First-principles data

crystal & space group & system & method & remark & result \\
\hline
ZrCo2P2 & I4/mmm & - & MACE-MPA-0 (machine-learned potential) & - & softest optical mode frequency at q = 0 (negative if unstable) 112.2 cm-1 \\
Al$_{11}$RhO$_{18}$ & P$\bar{1}$ & far pair & r²SCAN+rVV10 & - & pair interaction energy E$_{int}$ (negative values indicate attraction) -0.059 eV \\
KSr$_2$BiO$_5$ & Immm & - & evGW@r²SCAN & - & calculated bandgap energy 3.91 eV \\
PVS$_4$ & C2/m & - & r²SCAN+D3(BJ) & doubtful: it includes the strain energy of another functional's geometry & formation enthalpy -0.67 eV/atom \\
VTeSe4 & C2/m & sheet, 4 layers & rVV10 & - & density of electronic states g(E) within roughly 0.2 eV on either side of the Fermi level 0.376 states/eV per atom; near-E$_F$ spin polarization 71.71 %; maximum atom-resolved spin moment 1.325 μB \\
CrRu$_2$ & C2/m & - & DFT (PBEsol) & - & density of electronic states g(E) within roughly 0.2 eV on either side of the Fermi level 1.023 states/eV per atom; shear modulus (VRH average) 158.5 GPa; VRH Young's modulus 407.4 GPa; Poisson's ratio (Voigt–Reuss–Hill average) 0.285; aggregate compressional wave velocity V$_P$ 6.908 km s⁻¹; v$_t$ (polycrystal) 3.786 km s⁻¹ \\
CaPdZn$_2$Ge & C2 & Au$_\text{Zn}$ center (5-fold site), 1 in 10 & r2SCAN meta-GGA & doubtful: the cells may differ in a second way, such as a distortion that only some of them made, so their differences needn't come from the stated change & density of electronic states g(E) within roughly 0.4 eV on either side of the Fermi level 0.395 states/eV per atom \\
Y2Sc2BBr5 & C2/m & neutral Y-on-Sc antisite, 30-atom cell & r2SCAN meta-GGA & - & density of electronic states g(E) within roughly 0.4 eV on either side of the Fermi level 0.379 states/eV per atom \\